Computed values

| crystal | symmetry | case | theory | remark | result |
|---|---|---|---|---|---|
| Ca2PdGe | Amm2, orthorhombic | - | SCAN+rVV10 | - | calculated energy gap 0.00 eV |
| PbHgSeTe | P3m1, trigonal | - | r2SCANh | - | volume per atom 37.4 Å3/atom |
| Mo6AlGe | Pm-3, cubic | - | r2SCAN+SOC | - | electronic density of states near the Fermi level (within about 0.4 eV) 0.450 states/eV per atom; ΔH_mix relative to Mo3Ge (Pm-3n) and Mo3Al (Pm-3n) -13.88 meV atom⁻¹ |
| Li2MgSnTe4 | P2/m, monoclinic | - | GGA-PBEsol | - | volume per atom 25.6 Å3/atom |
| Fe6PbSi | P4/mmm | - | PET-OMat-S (machine-learned potential) | - | elastic constant C44 104.1 GPa; ν_VRH 0.309; longitudinal wave velocity of the polycrystalline aggregate 4.388 km/s; transverse elastic wave velocity in the polycrystal 2.307 km/s; Debye temperature (elastic) 329.5 K |
| Sr2TlTaO6 | C2/m | - | r²SCAN | - | volume per atom 14.1 Å3/atom |
| InZn | Fd-3m, cubic | - | GGA-PBEsol | doubtful | average vF 13.07 10⁵ m/s |
| ordered MnCdS0.5Se1.5 | R3m, rhombohedral | - | SevenNet-l3i5 (machine-learned potential) | not the ground state | formation energy from the elements -0.44 eV atom⁻¹ |
| nickel trialuminide | Pmmm, orthorhombic | - | HSE | doubtful | average vF 8.494 10⁵ m/s |
| ordered CaAuP0.5Sb0.5 | P3m1, trigonal | at 2 GPa | r²SCAN | - | length of lattice vector a 4.450 Å; c 7.865 Å; ρ_calc 7.717 g/cm3; mean nearest-neighbour distance 2.767 Å; distance from phosphorus to the closest atom in its first coordination shell 2.574 Å; longest center-to-vertex distance in the P coordination polyhedron 2.574 Å |
| TiIrRhAl | I-4m2, tetragonal | - | HSE | - | elastic constant C13 166.1 GPa; elastic constant C33 388.6 GPa; elastic constant C44 131.7 GPa; ν_VRH 0.269; longitudinal wave velocity of the polycrystalline aggregate 6.157 km/s; transverse elastic wave velocity in the polycrystal 3.462 km/s |
| Nb2MoO8 | P1, triclinic | - | r²SCAN | - | longest center-to-vertex distance in the O coordination polyhedron 2.180 Å |
| ZrAu | P4/nmm, tetragonal | - | HSE | - | volume per atom 19.8 Å3/atom |
| LaY2Ga | Pmm2 | - | r²SCAN | doubtful: it relaxed to a cell whose proportions differ from the given one's by over 8%; without LO-TO splitting | top zone-centre optical mode 154 cm⁻¹ |
| ScSBr | C2/m | - | HSE06+BSE | - | binding energy E_bind of the lowest momentum-direct exciton 1.085 eV; lowest dipole-allowed exciton energy 2.689 eV; refractive index n at 589 nm with electron-hole interaction 2.399 |
| Y6C2NO3 | C2/m, monoclinic | - | HSE | - | calculated energy gap 0.00 eV |
| Zr2Ru3Si | R-3m, rhombohedral | - | GGA-PBEsol | without LO-TO splitting | top zone-centre optical mode 439 cm⁻¹ |
| ordered Al0.25Ga0.75O | C2, monoclinic | - | GGA-PBEsol | - | volume per atom 13.2 Å3/atom |
| Ti2RuPdGa2 | P-6m2 | at 12 GPa | HSEsol | - | electronic density of states near the Fermi level (within about 0.2 eV) 0.422 states/eV per atom |
| ZnSnS2 | Pmc21, orthorhombic | - | rev-vdW-DF2 | - | volume per atom 25.8 Å3/atom |
| Mn2CoAl | P4mm | - | r²SCAN | - | length of lattice vector a 2.956 Å; c 5.908 Å; ρ_calc 6.299 g/cm3; mean nearest-neighbour distance 2.519 Å |
| Au2AgZn | Cmmm, orthorhombic | - | r²SCAN | - | formation energy from the elements -0.12 eV atom⁻¹ |
| MgAuGaSe3 | Cm | - | r²SCAN | - | average of the 4 shortest interatomic distances from the Au site 2.655 Å |
| BGa4P4Sb | R3m, rhombohedral | - | HSE | - | electronic density of states near the Fermi level (within about 0.2 eV) 0.040 states/eV per atom |